compound & space group & theory & result \\
\hline
LaCu2AlGe & P4/nmm & r²SCAN & elastic modulus c$_{11}$ 188 GPa; elastic modulus c$_{12}$ 39.0 GPa; elastic modulus c$_{13}$ 74.1 GPa; elastic modulus c$_{33}$ 139 GPa; elastic modulus c$_{44}$ 70.2 GPa; elastic modulus c$_{66}$ 52.6 GPa \\
SrCaPt2Ga2 & P-3m1 & r²SCAN & Sr 4d partial density of states at the Fermi level per eV per Sr atom 0.41; Ca 3d partial density of states at the Fermi level per eV per Ca atom 0.34; Pt 5d partial density of states at the Fermi level per eV per Pt atom 0.23; Ga 4s partial density of states at the Fermi level per eV per Ga atom 0.055; Ga 4p partial density of states at the Fermi level per eV per Ga atom 0.79 \\